Simulation summary

With ωB97M-V/SMD//B3LYP-D4, we obtain for the aqueous Si-Si bond oxidation reaction SiH2F-SiH3 + H2O2 (cluster model of silicon) (1 M etchant, +3 explicit H2O, multi-step oxidation) (remark: this method missed its lab check) a gas-phase electronic term ΔE‡_gas of the Gibbs energy of activation at 25 °C of 32.8 kJ mol⁻¹, a solvation part of ΔG_act (continuum model, T = 25 °C) of 11.5 kJ mol⁻¹, a contribution of the zero-point energy change to the free energy of activation at 25 °C of -1.6 kJ mol⁻¹, a finite-temperature enthalpy correction to the Gibbs free energy barrier (without ZPVE) at 25 °C of -2.2 kJ mol⁻¹ and a -TΔS term in the Gibbs free energy barrier at 25 °C of 52.0 kJ mol⁻¹.

Calculations on glide on (111) with slip vector 1/2[1-10] in AlP (F-43m) (slip between the closely spaced atomic planes (glide set)) with r²SCAN (remark: not checked against measurements) yield a γus (normal relaxation only) of 4408 mJ/m², a fraction of the full slip at which the generalized stacking fault energy peaks, relaxed only along the normal of 0.5 and a τ_max (relaxed only along the normal) of 41.43 GPa.

Calculations on the reaction C6H11O* + H2O → C6H12O + OH* at a full inhibitor layer of 3-hexyne (bound by hexyne + H* → C6H11*; 3.0 per nm²) on hydroxylated monoclinic ZrO2(-111) with 4.5 bridging OH nm⁻² (in-plane cell area 1.33 nm²) with rev-vdW-DF2//r²SCAN+rVV10 (remark: r2SCAN+rVV10 missed its lab check on layers' densities and losses) yield a ΔEr for forming the adsorbed products from the non-interacting reactants of -0.23 eV, a reaction energy to the fully separated products, referenced to the separated reactants of 0.60 eV, a reaction energy including product desorption, relative to the separated reactants, with the surface annealed of 0.42 eV and a desorption energy of the gaseous by-product of 0.83 eV.

With PBEsol, we obtain for LaBi (Fm-3m) (remark: without dispersion, so weakly bound layers or chains may lie too far apart) a cell length a of 6.558 angstrom. Experiment gives it a = 6.57 Å (NaCl type (B1)).

Calculations on Y/V co-substituted anatase TiO2 with 1 Y and 1 V on the Ti sublattice per 8 f.u. (lowest arrangement found, stress-free, space group Cmm2, the ideal anatase cell's axes a ≤ b) with LDA (remark: the same calculation in PBEsol on the r2SCAN+rVV10 structure missed its lab check; functionals give different space groups) yield an ε∞ along a of 6.65, a high-frequency relative permittivity ε∞ in the b direction of 6.31 and an ε∞ (E ∥ c) of 5.57.

Calculations on O-site vacancy in amorphous quaternary In–Ga–Zn–O, In:Ga:Zn = 4:2:3 (averaged over sites, Fermi level at EC, chemical potential from ½O2) with HSE06 (relaxed in HSE06) (remark: a learned potential made the glass; not checked against measurements) yield a formation energy in charge state +2 of 3.08 eV.

Calculations on wurtzite GaN with Nd on 16.7% of the cation sites (stress-free, one quasi-random Ga40Nd8N48 cell, lowest unconstrained path found for polarization reversal in 48 formula units) with LDA (remark: not checked against measurements) yield a ferroelectric switching energy barrier of 85.2 meV per formula unit.

With rev-vdW-DF2, we obtain for the surface reaction NH2* + O* → NH* + OH* on the Si-terminated TaSi2(10-12) surface (remark: this method missed its lab check; the surface itself rearranges; the barrier may be too low, as DFT didn't follow the whole path) a transition-state energy relative to the separately adsorbed reactants of 1.09 eV.

With r²SCAN, we obtain for the V_C–H complex in TiC (Fm-3m) (H in 6-fold Ti coordination) (remark: rough, from a coarse k-mesh) a defect relaxation volume of 0.0 Å³.

With r²SCAN+rVV10, we obtain for one CO molecule in amorphous SiOCN with 11 at.% H (Si40O40N18C10H14 model) (most stable site in a single supercell, center 2.73 Å from the nearest unperturbed host atom, shortest guest–host distance d(O–H) = 2.47 Å, static) (remark: the glass is a bond-switching model; for the intact gas, which may also react with the glass) a guest harm. vib. freq. (highest, glass fixed) of 2170 1/cm, a 2nd largest harmonic wavenumber of the guest species with the host immobilized of 160 1/cm, a 3rd highest harmonic eigenfrequency of the guest with the glass immobilised of 100 1/cm, a guest harm. vib. freq. (4th highest, glass fixed) of 90 1/cm, a guest harm. vib. freq. (5th highest, glass fixed) of 70 1/cm and a guest harm. vib. freq. (6th highest, glass fixed) of 50 1/cm.

Calculations on NbRhSi (Pnma) (crystal structure from r2SCAN, cell edges b, a, c in order of increasing length) with PBEsol yield an average Fermi velocity of 2.99 ×10⁵ m/s.

Calculations on solid Co(C14H24N2)(C5H5) (C14H24N2 has SMILES C(C=NC1CCCCC1)=NC1CCCCC1) (molecular solid crystallizing in P-1, primitive cell containing 2 formula units) with PBE0-D4//rev-vdW-DF2 (remark: the same calculation in rev-vdW-DF2 missed its lab check on differences between like compounds; melting and decomposition are ignored; this method overstates metal-organics' vapor pressures, on average over tenfold) yield a log10 VP (Pa, 25 °C) of -2.6, a log10 VP (Pa, 150 °C) of 3.3, a log10 VP (Pa, 200 °C) of 4.7, a log10 VP (Pa, 250 °C) of 5.9 and a T_sub(P_vap = 1 Torr) of 391 K.

With HISS, we obtain for a vacant Si site in zinc-blende Si0.5Ge0.5 (ordered-alloy cell, N↑ − N↓ equivalent to 3 μB with defect charge -1 and 2 μB with defect charge -2) (remark: the spin is unsure) a generalized coordinate change ΔQ, charge states -1/-2 of 2.83 amu^½ Å and a largest single-atom relaxation between charge states -1 and -2 of 0.19 angstrom.

With PBEsol, we obtain for Al at the Σ7 (111) twist grain boundary in fcc Cu (0.86 at/nm² of solute) (remark: the same calculation in r2SCAN missed its lab check) a lowest segregation energy E_seg,min with respect to the most stable solute site in bulk Cu (negative if bound) of -0.08 eV.

Calculations on an individual copper atom adsorbed on the (0001) surface of ruthenium under an equibiaxial compressive strain of 3% with r²SCAN+rVV10 yield a shortest adatom–Ru bond length at the global-minimum site of 2.50 angstrom, a vertical distance above the outermost atom of the clean surface, at the minimum-energy site of 1.97 angstrom, a Bader charge q in the most favorable site of 0.11 e, an adatom local spin magnetic moment, magnitude, by Hirshfeld analysis at the energetically most favorable site of 0.00 μ_B and a relative energy of the hcp site with respect to the fcc site of -0.026 eV.

With ωB97M-V//ωB97X-D3(BJ), we obtain for the gas-phase dissociative electron attachment e⁻ + Si(OH)3(OMe) → Si(OH)3 + OCH3⁻ (remark: not checked against measurements) a thermochemical onset at 0 K of 3.86 eV.